DFT results

Si0.5Ge0.5(100) 2×1 with a single F bonded to each dimer atom, etch step F2(g) → F (on a further Ge) + F (on a further Si), with the surface's Si-Ge and Ge-F parted, and Ge-F formed (the first reaction of F2 near the Si-Si back bond of (*Si)SiF3; once the site has reacted with 2 F2), near the site: one Si atom starts bonded to Si at 2.34, Si at 2.36, Si at 2.38, Ge at 2.40 Å, 1.22 nm² cell by r2SCAN+rVV10 (remark: one random arrangement of the alloy) → change in zero-point energy on adsorption, before reaction 0.03 eV, ZPE correction to the reaction energy (separated reactants → product) 0.05 eV